Within PBEsol, Si: the Si(001) surface with 3 O and 3 H added, structure 6bb401 is found to have an energy referenced to the starting point of -3.13 eV.